## α-cristobalite SiO2(101) with 4.9 single silanols per nm², band of the torsion of OH bonded to B (mixed with the bend of OH bonded to Hf and Si; one mode per cell) at the reacting site after the step B-O-H* + Hf(NMe2)4 → B-O-Hf(NMe2)3* + HNMe2 (earlier: BCl3 binds at O-H and loses Cl as HCl, then H2O replaces the grafted group's Cl with OH, releasing HCl (twice)), 1.6 nm² cell
rev-vdW-DF2 results
remark: not checked against measurements; the product may have lower forms; less sure, as it couples to atoms that were held
infrared intensity (per cell, field normal to the surface): 0.9 km/mol